With HISS, we obtain for near-interface H interstitial in the m-HfO2(001)/a-SiO2 stack (0.6 Å into the monoclinic HfO2 from interface 2, bonded to 1 O at charge +2, bonded to 1 Hf + 1 Si at charge -1) (remark: one site in one model; shallow levels aren't counted; its depth differs with its charge) a stable charge with the Fermi level at the VBM of monoclinic HfO2 of 2 e and a stable charge with the Fermi level at the CBM of monoclinic HfO2 of -1 e.